Calculated properties

amorphous InZnO_x (In/Zn = 1/5), In atom (bonded to 5 O; 3.78 Å from the defect) at an O vacancy (charge 0; the missing O was bonded to 4 Zn; nearest metals Zn at 1.7 Å, Zn at 1.9 Å, Zn at 2.1 Å, Zn at 2.8 Å and Zn at 2.9 Å) by r²SCAN (remark: not checked against measurements; a learned potential made the glass; it may ionize in a larger cell; with the core hole its sign may differ) => initial-state In 1s core-level shift (CLS) from the mean In binding energy in the defect-free film -0.03 eV, initial-state In 1s core-level shift (CLS) from the same atom's binding energy in the pristine structure 0.01 eV
amorphous In-Ga-Zn oxide (In:Ga:Zn = 10:1:1), In atom (bonded to 5 O; 3.52 Å from the defect) (the higher in shift of 2 such) at an O vacancy holding two H (charge 0; as two H on metals; the missing O was bonded to 2 In, 1 Ga and 1 Zn; nearest metals Ga at 2.2 Å, Zn at 2.2 Å, In at 2.2 Å, In at 2.3 Å and In at 3.6 Å) by r²SCAN (remark: not checked against measurements; a learned potential made the glass; with the core hole its sign may differ) => initial-state In 1s core-level shift (CLS) from the mean In binding energy in the defect-free film 0.23 eV, initial-state In 1s core-level shift (CLS) from the same atom's binding energy in the pristine structure -0.02 eV
amorphous In-Ga-Zn oxide (In:Ga:Zn = 2:1:1), In atom (bonded to 6 O; 3.32 Å from the defect) at interstitial H (charge -1; as a hydroxyl; nearest metals Ga at 2.5 Å, Ga at 2.6 Å, In at 2.8 Å, Ga at 3.1 Å and Ga at 3.1 Å) by r²SCAN (remark: not checked against measurements; a learned potential made the glass; it may ionize in a larger cell; metals trap two of the electrons, and in HSE06 such forms are almost never as stable as charge +1; includes a lasting rearrangement of the glass; without the cell's charged background, about 0.2 eV higher per unit of positive charge; with the core hole its sign may differ) => initial-state In 1s core-level shift (CLS) from the mean In binding energy in the defect-free film -0.09 eV, initial-state In 1s core-level shift (CLS) from the same atom's binding energy in the pristine structure -0.01 eV
amorphous InGaZnO4 of low density (5.53 g/cm³), In atom (bonded to 5 O; to 6 O without the defect; 2.52 Å from the defect) at an O vacancy (charge +2; the missing O was bonded to 1 In, 2 Ga and 1 Zn; nearest metals Ga at 2.1 Å, Ga at 2.2 Å, In at 2.5 Å, Zn at 2.8 Å and Ga at 3.7 Å) by r²SCAN (remark: not checked against measurements; a learned potential made the glass; without the cell's charged background, about 0.2 eV higher per unit of positive charge; with the core hole its sign may differ) => initial-state In 1s core-level shift (CLS) from the mean In binding energy in the defect-free film 0.22 eV, initial-state In 1s core-level shift (CLS) from the same atom's binding energy in the pristine structure 0.14 eV
amorphous In2O3, In atom (bonded to 6 O; 3.72 Å from the defect) at an O vacancy (charge 0; the missing O was bonded to 4 In; nearest metals In at 1.8 Å, In at 2.0 Å, In at 2.6 Å, In at 3.0 Å and In at 3.7 Å) by r²SCAN (remark: not checked against measurements; a learned potential made the glass; it may ionize in a larger cell; with the core hole its sign may differ) => initial-state In 1s core-level shift (CLS) from the mean In binding energy in the defect-free film -0.34 eV, initial-state In 1s core-level shift (CLS) from the same atom's binding energy in the pristine structure 0.01 eV
amorphous indium gallium zinc oxide with an atomic ratio of In:Ga:Zn = 4:1:1, In atom (neighbours O at 2.10, 2.11, 2.13, 2.16 and 2.19 Å; nearest metal Zn at 3.06 Å; 2.42 Å from the defect) at an O vacancy (charge +2; the missing O was bonded to 3 In and 1 Zn; nearest metals In at 2.4 Å, In at 2.6 Å, Zn at 2.6 Å, In at 2.7 Å and In at 3.3 Å) by r²SCAN (remark: not checked against measurements; a learned potential made the glass; without the cell's charged background, about 0.2 eV higher per unit of positive charge; with the core hole its sign may differ) => initial-state In 1s core-level shift (CLS) from the mean In binding energy in the defect-free film 0.70 eV, initial-state In 1s core-level shift (CLS) from the same atom's binding energy in the pristine structure 0.55 eV
amorphous InGaO_x (In/Ga = 3/1), In atom (bonded to 6 O; 3.72 Å from the defect) at interstitial H (charge -1; as H on metal; nearest metals Ga at 1.5 Å, Ga at 3.0 Å, In at 3.0 Å, Ga at 3.1 Å and Ga at 3.2 Å) by r²SCAN (remark: not checked against measurements; a learned potential made the glass; usually not the lowest form at this charge; without the cell's charged background, about 0.2 eV higher per unit of positive charge; with the core hole its sign may differ) => initial-state In 1s core-level shift (CLS) from the mean In binding energy in the defect-free film 0.14 eV, initial-state In 1s core-level shift (CLS) from the same atom's binding energy in the pristine structure -0.12 eV
amorphous In-Ga oxide (In:Ga = 1:5), In atom (with a share of the trapped electrons; neighbours O at 2.10, 2.10, 2.37 and 2.57 Å; nearest metal In at 2.84 Å; 3.3 Å from the defect) at interstitial H (charge -1; as a hydroxyl; nearest metals Ga at 2.6 Å, Ga at 2.6 Å, In at 2.8 Å, Ga at 3.1 Å and Ga at 3.1 Å) by r²SCAN (remark: not checked against measurements; a learned potential made the glass; metals trap two of the electrons, and in HSE06 such forms are almost never as stable as charge +1; without the cell's charged background, about 0.2 eV higher per unit of positive charge; with the core hole its sign may differ) => initial-state In 1s core-level shift (CLS) from the mean In binding energy in the defect-free film 0.09 eV, initial-state In 1s core-level shift (CLS) from the same atom's binding energy in the pristine structure 0.09 eV
amorphous In-Ga oxide (In:Ga = 1:1), In atom (bonded to 5 O and 1 H; to 6 O without the defect; 1.96 Å from the defect) at interstitial H (charge -1; as H on metal; nearest metals In at 1.9 Å, In at 2.0 Å, Ga at 2.6 Å, In at 2.9 Å and Ga at 3.4 Å) by r²SCAN (remark: not checked against measurements; a learned potential made the glass; usually not the lowest form at this charge; includes a lasting rearrangement of the glass; without the cell's charged background, about 0.2 eV higher per unit of positive charge; with the core hole its sign may differ) => initial-state In 1s core-level shift (CLS) from the mean In binding energy in the defect-free film 0.37 eV, initial-state In 1s core-level shift (CLS) from the same atom's binding energy in the pristine structure 0.06 eV
amorphous indium gallium zinc oxide with an atomic ratio of In:Ga:Zn = 3:2:1, In atom (bonded to 5 O; 3.16 Å from the defect) at interstitial H (charge +1; as a hydroxyl; nearest metals Ga at 2.4 Å, In at 2.6 Å, Zn at 2.6 Å, Ga at 2.8 Å and In at 3.1 Å) by r²SCAN (remark: not checked against measurements; a learned potential made the glass; without the cell's charged background, about 0.2 eV higher per unit of positive charge; with the core hole its sign may differ) => initial-state In 1s core-level shift (CLS) from the mean In binding energy in the defect-free film 0.47 eV, initial-state In 1s core-level shift (CLS) from the same atom's binding energy in the pristine structure 0.16 eV
amorphous InZnO_x (In/Zn = 5/1), In atom (bonded to 5 O; 3.69 Å from the defect) at an O vacancy holding one H (charge +1; as H on metal; the missing O was bonded to 3 In and 1 Zn; nearest metals In at 2.0 Å, Zn at 2.5 Å, In at 2.6 Å, In at 2.8 Å and In at 3.0 Å) by r²SCAN (remark: not checked against measurements; a learned potential made the glass; without the cell's charged background, about 0.2 eV higher per unit of positive charge; with the core hole its sign may differ) => initial-state In 1s core-level shift (CLS) from the mean In binding energy in the defect-free film 0.20 eV, initial-state In 1s core-level shift (CLS) from the same atom's binding energy in the pristine structure 0.18 eV
amorphous indium gallium zinc oxide with an atomic ratio of In:Ga:Zn = 2:1:2, In atom (bonded to 5 O; 3.50 Å from the defect) at an O vacancy holding two H (charge +2; as one H on metal and a hydroxyl; the missing O was bonded to 2 In, 1 Ga and 1 Zn; nearest metals Zn at 1.9 Å, In at 2.2 Å, Ga at 2.4 Å, In at 2.6 Å and Zn at 3.2 Å) by r²SCAN (remark: not checked against measurements; a learned potential made the glass; without the cell's charged background, about 0.2 eV higher per unit of positive charge; with the core hole its sign may differ) => initial-state In 1s core-level shift (CLS) from the mean In binding energy in the defect-free film 0.16 eV, initial-state In 1s core-level shift (CLS) from the same atom's binding energy in the pristine structure 0.17 eV
amorphous In-Ga-Zn oxide (In:Ga:Zn = 5:1:3), In atom (bonded to 6 O; 3.86 Å from the defect) at an O vacancy (charge +2; the missing O was bonded to 3 In; nearest metals In at 2.1 Å, In at 2.4 Å, In at 2.5 Å, Ga at 3.1 Å and Zn at 3.5 Å) by r²SCAN (remark: not checked against measurements; a learned potential made the glass; without the cell's charged background, about 0.2 eV higher per unit of positive charge; with the core hole its sign may differ) => initial-state In 1s core-level shift (CLS) from the mean In binding energy in the defect-free film 0.10 eV, initial-state In 1s core-level shift (CLS) from the same atom's binding energy in the pristine structure 0.29 eV
amorphous InZnO_x (In/Zn = 1/1), In atom (bonded to 5 O and 1 H; to 6 O without the defect; 2.10 Å from the defect) at an O vacancy holding two H (charge 0; as two H on metals; the missing O was bonded to 2 In and 1 Zn; nearest metals Zn at 1.9 Å, In at 2.0 Å, In at 2.1 Å, In at 3.1 Å and In at 3.4 Å) by r²SCAN (remark: not checked against measurements; a learned potential made the glass; includes a lasting rearrangement of the glass; with the core hole its sign may differ) => initial-state In 1s core-level shift (CLS) from the mean In binding energy in the defect-free film 0.49 eV, initial-state In 1s core-level shift (CLS) from the same atom's binding energy in the pristine structure 0.48 eV
amorphous InGaO_x (In/Ga = 2/1), In atom (with a share of the trapped electrons; neighbours O at 2.10, 2.14, 2.16 and 2.32 Å; nearest metal In at 2.79 Å; 2.38 Å from the defect) at interstitial H (charge -1; as a hydroxyl; nearest metals Ga at 2.4 Å, In at 2.4 Å, Ga at 2.4 Å, In at 2.7 Å and Ga at 2.7 Å) by r²SCAN (remark: not checked against measurements; a learned potential made the glass; the structure isn't a minimum in HSE06; metals trap two of the electrons, and in HSE06 such forms are almost never as stable as charge +1; without the cell's charged background, about 0.2 eV higher per unit of positive charge; with the core hole its sign may differ) => initial-state In 1s core-level shift (CLS) from the mean In binding energy in the defect-free film 0.38 eV, initial-state In 1s core-level shift (CLS) from the same atom's binding energy in the pristine structure 0.09 eV
amorphous indium gallium zinc oxide with an atomic ratio of In:Ga:Zn = 3:1:2, In atom (bonded to 5 O; 3.96 Å from the defect) at interstitial H (charge -1; as a hydroxyl; nearest metals In at 2.7 Å, In at 2.8 Å, In at 2.8 Å, Ga at 2.9 Å and Zn at 3.3 Å) by r²SCAN (remark: not checked against measurements; a learned potential made the glass; it may ionize in a larger cell; metals trap two of the electrons, and in HSE06 such forms are almost never as stable as charge +1; without the cell's charged background, about 0.2 eV higher per unit of positive charge; with the core hole its sign may differ) => initial-state In 1s core-level shift (CLS) from the mean In binding energy in the defect-free film -0.09 eV, initial-state In 1s core-level shift (CLS) from the same atom's binding energy in the pristine structure -0.04 eV
amorphous In-Ga oxide (In:Ga = 1:2), In atom (with a share of the trapped electrons; neighbours O at 2.02, 2.08 and 2.51 Å; nearest metal In at 2.72 Å; 2.62 Å from the defect) at an O vacancy holding one H (charge -1; as H on metal; the missing O was bonded to 2 In and 2 Ga; nearest metals Ga at 1.9 Å, Ga at 2.4 Å, In at 2.5 Å, In at 2.6 Å and In at 2.7 Å) by r²SCAN (remark: not checked against measurements; a learned potential made the glass; metals trap two of the electrons, and in HSE06 such forms are almost never as stable as charge +1; without the cell's charged background, about 0.2 eV higher per unit of positive charge; with the core hole its sign may differ) => initial-state In 1s core-level shift (CLS) from the mean In binding energy in the defect-free film 0.28 eV, initial-state In 1s core-level shift (CLS) from the same atom's binding energy in the pristine structure 0.34 eV
amorphous indium gallium zinc oxide with an atomic ratio of In:Ga:Zn = 5:1:6, In atom (bonded to 4 O; 3.19 Å from the defect) at an O vacancy holding two H (charge 0; as two H on metals; the missing O was bonded to 2 In and 1 Ga; nearest metals Ga at 1.8 Å, In at 2.1 Å, Zn at 3.0 Å, In at 3.2 Å and Zn at 3.4 Å) by r²SCAN (remark: not checked against measurements; a learned potential made the glass; includes a lasting rearrangement of the glass; with the core hole its sign may differ) => initial-state In 1s core-level shift (CLS) from the mean In binding energy in the defect-free film 0.37 eV, initial-state In 1s core-level shift (CLS) from the same atom's binding energy in the pristine structure -0.20 eV
amorphous indium gallium zinc oxide with an atomic ratio of In:Ga:Zn = 3:1:1, In atom (bonded to 5 O; 3.19 Å from the defect) at interstitial H (charge -1; as H on metal; nearest metals Ga at 1.6 Å, Ga at 2.1 Å, Ga at 3.1 Å, In at 3.2 Å and In at 3.2 Å) by r²SCAN (remark: not checked against measurements; a learned potential made the glass; usually not the lowest form at this charge; without the cell's charged background, about 0.2 eV higher per unit of positive charge; with the core hole its sign may differ) => initial-state In 1s core-level shift (CLS) from the mean In binding energy in the defect-free film -0.05 eV, initial-state In 1s core-level shift (CLS) from the same atom's binding energy in the pristine structure -0.29 eV
amorphous indium gallium zinc oxide with an atomic ratio of In:Ga:Zn = 1:1:2, In atom (bonded to 6 O; 3.99 Å from the defect) at interstitial H (charge -1; as H on metal; nearest metals Ga at 1.6 Å, Zn at 1.9 Å, Zn at 2.3 Å, In at 3.0 Å and Zn at 3.2 Å) by r²SCAN (remark: not checked against measurements; a learned potential made the glass; usually not the lowest form at this charge; includes a lasting rearrangement of the glass; without the cell's charged background, about 0.2 eV higher per unit of positive charge; with the core hole its sign may differ) => initial-state In 1s core-level shift (CLS) from the mean In binding energy in the defect-free film -0.01 eV, initial-state In 1s core-level shift (CLS) from the same atom's binding energy in the pristine structure 0.15 eV
amorphous indium gallium zinc oxide with an atomic ratio of In:Ga:Zn = 4:2:3, In atom (bonded to 5 O; 3.23 Å from the defect) at an O vacancy holding one H (charge +1; as H on metal; the missing O was bonded to 1 In, 1 Ga and 1 Zn; nearest metals Ga at 1.8 Å, In at 2.1 Å, Zn at 2.4 Å, In at 3.2 Å and Zn at 3.3 Å) by r²SCAN (remark: not checked against measurements; a learned potential made the glass; without the cell's charged background, about 0.2 eV higher per unit of positive charge; with the core hole its sign may differ) => initial-state In 1s core-level shift (CLS) from the mean In binding energy in the defect-free film 0.26 eV, initial-state In 1s core-level shift (CLS) from the same atom's binding energy in the pristine structure 0.01 eV
amorphous In-Ga-Zn oxide (In:Ga:Zn = 1:2:1), In atom (bonded to 6 O; 3.34 Å from the defect) at interstitial H (charge -1; as H on metal; nearest metals Zn at 1.5 Å, Ga at 2.1 Å, In at 3.3 Å, Zn at 3.4 Å and Ga at 3.5 Å) by r²SCAN (remark: not checked against measurements; a learned potential made the glass; usually not the lowest form at this charge; includes a lasting rearrangement of the glass; without the cell's charged background, about 0.2 eV higher per unit of positive charge; with the core hole its sign may differ) => initial-state In 1s core-level shift (CLS) from the mean In binding energy in the defect-free film 0.03 eV, initial-state In 1s core-level shift (CLS) from the same atom's binding energy in the pristine structure 0.11 eV
amorphous In-Zn oxide (In:Zn = 1:3), In atom (bonded to 5 O; to 6 O without the defect; 2.17 Å from the defect) at an O vacancy (charge +2; the missing O was bonded to 3 In and 1 Zn; nearest metals In at 2.0 Å, In at 2.2 Å, In at 2.6 Å, Zn at 2.8 Å and Zn at 2.9 Å) by r²SCAN (remark: not checked against measurements; a learned potential made the glass; includes a lasting rearrangement of the glass; without the cell's charged background, about 0.2 eV higher per unit of positive charge; with the core hole its sign may differ) => initial-state In 1s core-level shift (CLS) from the mean In binding energy in the defect-free film 0.30 eV, initial-state In 1s core-level shift (CLS) from the same atom's binding energy in the pristine structure 0.41 eV
amorphous indium gallium zinc oxide with an atomic ratio of In:Ga:Zn = 2:3:1, In atom (bonded to 5 O; 3.86 Å from the defect) at an O vacancy holding one H (charge +1; as H on metal; the missing O was bonded to 1 In and 2 Ga; nearest metals Ga at 2.0 Å, In at 2.0 Å, Ga at 2.4 Å, Ga at 3.5 Å and Zn at 3.5 Å) by r²SCAN (remark: not checked against measurements; a learned potential made the glass; without the cell's charged background, about 0.2 eV higher per unit of positive charge; with the core hole its sign may differ) => initial-state In 1s core-level shift (CLS) from the mean In binding energy in the defect-free film 0.28 eV, initial-state In 1s core-level shift (CLS) from the same atom's binding energy in the pristine structure 0.09 eV